{"compound": "α-quartz GeO2", "space_group": "P3121", "system": "interstitial H, charge 0, spin 1/2, about C1 symmetry, nucleus: O with 2 Ge at 1.73 to 1.79 Å, 1.79 Å from the atom with the most spin", "method": "HSE06", "remark": "this charge is never the stable one", "net p spin on the atom (in its PAW sphere) [electrons]": 0.029}
{"compound": "InGaZnO4 with an amorphous structure", "system": "O atom (bonded to 2 Ga and 1 Zn; 2.83 Å from the defect) at an O vacancy holding two H (charge 0; as two H on metals; the missing O was bonded to 1 In, 1 Ga and 1 Zn; nearest metals Ga at 1.9 Å, Zn at 2.3 Å, In at 2.5 Å, Ga at 2.8 Å and Ga at 3.1 Å)", "method": "r2SCAN", "remark": "such values missed their lab check; a learned potential made the glass; includes a lasting rearrangement of the glass", "quadrupole coupling C_Q of ¹⁷O [MHz]": 6.06, "field-gradient asymmetry η": 0.32}
{"compound": "gaseous GeH2Br2", "system": "name: dibromogermane", "method": "binary-encounter-Bethe (BEB) theory on Hartree-Fock orbitals with an ωB97M-V threshold", "remark": "not checked against measurements", "electron-impact ionization rate coefficient (Maxwellian electrons, kT = 2 eV) [m³/s]": 2.9e-16, "electron-impact ionization rate coefficient (Maxwellian electrons, kT = 3 eV) [m³/s]": 2.7e-15, "electron-impact ionization rate coefficient (Maxwellian electrons, kT = 5 eV) [m³/s]": 1.8e-14, "electron-impact ionization rate coefficient (Maxwellian electrons, kT = 10 eV) [m³/s]": 9.1e-14}
{"compound": "transformation of HF plus In(OH)2(PH2)(H2O) into PH3 plus InF(OH)2(H2O) under aqueous conditions", "system": "un-ionized molecules at 1 M in pure water, without explicit solvation", "method": "r²SCAN-D4/SMD//B3LYP-D4", "remark": "checked against only a few measurements; the continuum hydrates HF too weakly", "Gibbs energy of reaction at 25 °C [kJ/mol]": -18.3}
{"compound": "an isolated pair of neutral Zr and La atoms", "system": "lowest electronic state found, relative to the separate atoms", "method": "scalar-relativistic CCSD(T)", "remark": "not checked against measurements", "interaction energy (0.8 Å apart) [eV]": 635.0, "interaction energy (0.9 Å apart) [eV]": 406.4, "interaction energy (1 Å apart) [eV]": 268.7, "interaction energy (1.1 Å apart) [eV]": 179.2, "interaction energy (1.2 Å apart) [eV]": 119.7, "interaction energy (1.3 Å apart) [eV]": 80.07}
{"compound": "gaseous CHCl", "system": "name: chloromethylene", "method": "ωB97M-V//ωB97X-D3(BJ)", "remark": "a ground state's spin is unsure", "electronic energy of the triplet relative to the singlet [eV]": 0.30}
{"compound": "Ru monomer on Cu(100) with a quarter of the first-layer atoms replaced by Ta", "method": "r²SCAN+rVV10", "remark": "this method missed its lab check on metal adatoms; the added element's arrangement is assumed; one such structure, met by chance", "adsorption energy from the free atom, once it has entered or rearranged the surface [eV]": -7.090}
{"compound": "free pair of neutral beryllium and strontium atoms", "system": "minimum-energy electronic state among those found", "method": "scalar-relativistic r²SCAN", "highest occupied orbital energy (0.35 Å apart) [eV]": -3.04, "highest occupied orbital energy (0.4 Å apart) [eV]": -2.90, "highest occupied orbital energy (0.45 Å apart) [eV]": -2.88, "highest occupied orbital energy (0.5 Å apart) [eV]": -2.86, "highest occupied orbital energy (0.6 Å apart) [eV]": -2.68, "highest occupied orbital energy (0.7 Å apart) [eV]": -3.84}
{"compound": "aqueous cleavage of the Si-H bond of Si(OH)-H on an edge of a ten-atom cage cut from silicon and capped with H, as on a (100) face (a cluster model of silicon) by HF2⁻", "system": "microsolvated by 3 extra waters, 1 mol/L etchant, associative route", "method": "PBE0-D3(BJ)/SMD//B3LYP-D4", "remark": "this method missed its lab check; the change with temperature is unreliable", "log10 of the Eyring rate per bond in s⁻¹ (80 °C, 1 mol/L of etchant)": 0.4}
{"compound": "single N-for-O substitution in an amorphous oxide with cation composition In:Ga:Zn = 2:1:2", "method": "r2SCAN", "remark": "a learned potential made the glass; not checked against measurements, and a related check on crystals missed", "standard deviation over sites of the transition level (+1/-1) [eV]": 0.25, "standard deviation over sites of the transition level above valence band (+1/-1) [eV]": 0.28}
{"compound": "bare TiN(100)", "system": "inhibitor layer of methoxytrimethylsilane (bound by SiMe3(OMe) → SiC4H11O* + ½ H2), 1.78 nm² cell", "method": "r²SCAN+rVV10", "remark": "this method missed its lab check on layers' densities and losses; its electronic state is in doubt; this layer may not form", "reaction energy per added molecule (from 0 to 0.6 per nm²) [eV]": -0.85, "reaction energy per added molecule (from 0.6 to 1.1 per nm²) [eV]": -0.96, "reaction energy per added molecule (from 1.1 to 1.7 per nm²) [eV]": -0.99, "reaction energy per added molecule (from 1.7 to 2.2 per nm²) [eV]": -1.06, "reaction energy per added molecule (from 2.2 to 2.8 per nm²) [eV]": -0.13}
{"compound": "wurtzite AlN", "space_group": "P63mc", "system": "As on N's site, charge 0, atom: Al with 3 N at 1.87 to 1.88 Å and 1 As at 2.23 Å, 2.2 Å from the defect", "method": "HSE06 ΔSCF on r²SCAN geometries", "remark": "such values missed their lab check, which had only other elements", "core-level Al 2p binding-energy shift (relative to the perfect crystal) [eV]": -0.48}
{"compound": "alpha-Al2O3", "system": "V_{O}-V_{O}, charge +2, atom: Al with 5 O at 1.82 to 1.94 Å, 2.1 Å from the defect", "method": "PBEsol ΔSCF on r²SCAN geometries", "remark": "such values missed their lab check, which had only other elements; less sure, as charge may have moved towards the hole", "core-level Al 2p binding-energy shift (relative to the perfect crystal) [eV]": 0.72}
{"compound": "alpha-Ti", "space_group": "P63/mmc", "system": "structure optimized with r2SCAN", "method": "PBEsol", "remark": "the lattice has imaginary phonons at 295 K in one or more functionals", "mean Fermi velocity [×10⁵ m/s]": 3.46}
{"compound": "LuAgSn", "space_group": "P63mc", "system": "r2SCAN structure", "method": "LAK + Boltzmann transport with a constant relaxation time", "remark": "the same calculation in r2SCAN missed its lab check on Hall coefficients for a constant mean free path; the mean Hall coefficient's sign depends on the scattering that is assumed; so anisotropic that a polycrystal's value can lie far from the mean", "ordinary weak-field Hall coefficient at 295 K (negative if electron-like) (field along a) [×10⁻¹⁰ m³/C]": 15.4, "ordinary weak-field Hall coefficient at 295 K (negative if electron-like) (field along c) [×10⁻¹⁰ m³/C]": 26.8, "ordinary weak-field Hall coefficient at 295 K (negative if electron-like) (averaged over directions) [×10⁻¹⁰ m³/C]": 19.2}
{"compound": "breakdown of CH2CO already adsorbed on rhodium (111) into CH2* and CO*", "method": "rev-vdW-DF2", "remark": "this method missed its lab check", "activation barrier from the adsorbed reactant [eV]": 0.52, "energy of the transition state relative to the gas-phase reactant [eV]": -1.26}
{"compound": "loss of one H atom from adsorbed Pt(CH3)2 to the Pt(111) surface, leaving Pt(CH2)(CH3)* and H*", "method": "rev-vdW-DF2", "remark": "this method missed its lab check; a stray imaginary mode, so a lower structure may lie near", "activation barrier from the adsorbed reactant [eV]": 0.55}
{"compound": "La2O3", "space_group": "P-3m1", "system": "A-type structure, in shear on (0001) along [-12-10], other stresses relaxed", "method": "RPBE", "remark": "the indices depend on the axes' setting, which may be turned 180° about c from the usual one", "true shear stress (at 40.2% shear strain) [GPa]": 4.09, "true shear stress (at 42% shear strain) [GPa]": 3.95}
{"compound": "W", "system": "V_{W}-Al_{W}, in the lowest-energy configuration along its migration path", "method": "RPBE", "remark": "the same calculation in PBEsol missed its lab check", "relaxation volume [Å³]": -6.4}
{"compound": "HfO2", "space_group": "Pca21", "system": "Si migration by the interstitial mechanism, path: the lowest for long-range travel along one line, charge +4", "method": "HSE06", "remark": "not checked against measurements", "migration barrier [eV]": 2.00}
{"compound": "CoSi2", "space_group": "Fm-3m", "system": "vacancy-mediated migration of tin, substituting for Si, as a complex with a vacant Si site", "method": "PBEsol on r²SCAN geometries", "remark": "not checked against measurements; a structure wasn't relaxed in its final electronic state; activation energies built on it missed their lab check", "migration barrier (in all three dimensions) [eV]": 1.41, "top of the highest hop in which the guest moves (above the lowest guest-vacancy pair) [eV]": 1.41}
{"compound": "ZB AlN containing 25% magnesium and 8.33% molybdenum (cation basis)", "system": "cell and ions relaxed to zero stress, single Al32Mg12Mo4N48 SQS cell", "method": "HSE06 on r²SCAN+rVV10 geometries", "remark": "not checked against measurements", "energy relative to the wurtzite phase [meV per formula unit]": 9.3}
{"compound": "4H polytype of SiC (P6₃mc) with bismuth substituted for 2.78% of its carbon atoms (1.3×10²¹ dopants per cm³)", "system": "periodically repeated neutral dopants, h site coordinated by 4 Si, r2SCAN lattice constants of the pristine host, site symmetry 3m, no SOC", "method": "LAK on r²SCAN geometries", "remark": "not checked against measurements; another form is close in energy, and other methods may prefer it; its carriers are neither clearly free nor bound; the valence band edge is ill-defined", "theoretical mean energy of the second-lowest minority-spin impurity band in the gap (above the valence band edge) [eV]": 0.74, "theoretical bottom of the second-lowest minority-spin impurity band in the gap (above the valence band edge) [eV]": 0.37, "theoretical top of the second-lowest minority-spin impurity band in the gap (above the valence band edge) [eV]": 1.03, "filling of the second-lowest minority-spin impurity band in the gap [%]": 100, "share on Bi of the second-lowest minority-spin impurity band in the gap [%]": 32, "share on Bi's neighbors of the second-lowest minority-spin impurity band in the gap [%]": 15}
{"compound": "the product complex of the gas-phase silylation TiCpCl3 + SiH4 → Ti(SiH3)Cl3 + CpH", "system": "singlet", "method": "r²SCAN-D4//ωB97X-D3(BJ)", "remark": "not checked against measurements", "enthalpy at 298 K relative to the separated reactants [kJ/mol]": 163.1}
{"compound": "180° ferroelectric domain wall on (110) in tetragonal PbTiO3", "system": "in-plane strain η_1 = η_2 = +2% (Voigt), polar axis along 3", "method": "PBEsol", "remark": "not checked against measurements; the wall didn't survive in r2SCAN+rVV10; the domains themselves are metastable", "wall energy [mJ/m²]": 114.1, "barrier for the whole wall to move one step [mJ/m²]": 23.1}
{"compound": "gas-phase reaction of MoF6 with (CH3)3CNH2 to form Mo((CH3)3CNH)F5 by proton transfer and HF elimination", "method": "transition-state theory with Eckart tunneling on r²SCAN-D4//ωB97X-D3(BJ)", "remark": "the same calculation in ωB97M-V missed its lab check on rates", "log10 of the rate constant in cm³ molecule⁻¹ s⁻¹ (100 °C, high-pressure limit)": -23.7, "log10 of the rate constant in cm³ molecule⁻¹ s⁻¹ (200 °C, high-pressure limit)": -21.9, "log10 of the rate constant in cm³ molecule⁻¹ s⁻¹ (300 °C, high-pressure limit)": -20.7, "log10 of the rate constant in cm³ molecule⁻¹ s⁻¹ (400 °C, high-pressure limit)": -19.9}
{"compound": "stepped Si(001)-(2×1) with rebonded SB steps, H-terminated except at the reaction site", "system": "reaction Si3H8(g) → Si2H5* + SiH3* (dissociative adsorption) at the two atoms of the upper terrace's last dimer (bare Si and bare Si), 4.73 nm² surface cell", "method": "rev-vdW-DF2//r²SCAN+rVV10", "remark": "r2SCAN+rVV10 missed its lab check on barriers", "activation barrier (from the adsorbed state) [eV]": 0.53, "transition-state energy (relative to the separated reactants) [eV]": 0.01, "reverse barrier [eV]": 2.48, "overall barrier (largest rise from any state to a later one) [eV]": 0.53}
{"compound": "amorphous In-Ga-Zn-O (In:Ga:Zn = 2:1:3)", "system": "In atom (bonded to 6 O; 3.78 Å from the defect) at interstitial H (charge +1; as a hydroxyl; nearest metals Ga at 2.4 Å, In at 2.6 Å, In at 2.7 Å, In at 2.8 Å and In at 3.1 Å)", "method": "r2SCAN", "remark": "not checked against measurements; a learned potential made the glass; without the cell's charged background, about 0.2 eV higher per unit of positive charge; with the core hole its sign may differ", "initial-state In 1s binding-energy shift (relative to its element's mean in the defect-free film) [eV]": 0.06, "initial-state In 1s binding-energy shift (relative to the same atom without the defect) [eV]": 0.06}
{"compound": "amorphous SiO2 film surface with an areal OH density of 4.1/nm²", "system": "reaction C4H10O3P* + H2 → BuPO3H2 + H* at a full inhibitor layer of butylphosphonic acid (bound by BuPO3H2 + OH* → PC4H10O3* + H2O; 3.4 per nm²), A = 1.45 nm², P = 10 Pa", "method": "transition-state theory on rev-vdW-DF2//r²SCAN+rVV10", "remark": "r2SCAN+rVV10 missed its lab check on layers' densities and losses; one patch of a glass that a learned potential made; the slab has a lower form", "Arrhenius activation energy of the reaction from the adsorbed state (250 °C) [eV]": 1.44, "log10 of the rate constant of the reaction from the adsorbed state in s⁻¹ (250 °C)": -4.7, "log10 of the reverse rate constant in s⁻¹ (250 °C)": 3.9, "Arrhenius activation energy of desorption of the gaseous product (250 °C) [eV]": 1.12, "log10 of the rate constant of desorption of the gaseous product in s⁻¹ (250 °C)": 8.6, "log10 of the reaction probability per collision (250 °C)": -17.8}
{"compound": "4H-SiC", "system": "Ca_{C} center, at the 2b Wyckoff position with 4 Si nearest neighbours, average distance 1.88 Å", "method": "HSE06", "remark": "a further charge may be stable; a charge may not be stable", "lowest stable charge [e]": -2}
{"compound": "bare W(110) against amorphous Si3N4 having 4.3 NH2 and 4.3 NH sites per nm²", "system": "initial uptake of MoCl5 after the inhibitor CF3COOH (100 Pa; a full layer wherever it stays), precursor partial pressure 10 Pa", "method": "transition-state theory on optB88-vdW//r²SCAN+rVV10 (no better than guessing on published processes)", "remark": "r2SCAN+rVV10 missed its lab check on sticking probabilities; first steps on ideal surfaces, not a film's selectivity; one patch of a glass that a learned potential made; the limits are for a further step that takes 1 s or no time; the slab has a lower form; this approach missed its lab check on selectivity; uptake on Si3N4 is rough; uptake on W(110) is rough", "lower limit of log10 of the uptake rate on W(110) over that on Si3N4 (250 °C)": 17.6, "lower limit of log10 of the uptake rate on W(110) over that on Si3N4 (400 °C)": 11.3, "upper limit of log10 of the uptake rate on W(110) over that on Si3N4 (250 °C)": 19.0, "upper limit of log10 of the uptake rate on W(110) over that on Si3N4 (400 °C)": 16.3}
{"compound": "displacement of 2 H2O from [Zr(OH)2(H2O)6]²⁺(aq) by C2H5NO2(aq) to form [Zr(C2H5NO2)(OH)2(H2O)4]²⁺(aq)", "system": "ligand, in any protonation state: glycinate", "method": "ωB97M-V/C-PCM//B3LYP-D4 with no outer waters", "remark": "not checked against measurements, and ωB97M-V/SMD's mean absolute error on binding constants is 8.1 log units", "log10 of the equilibrium constant at 25 °C": 11.1}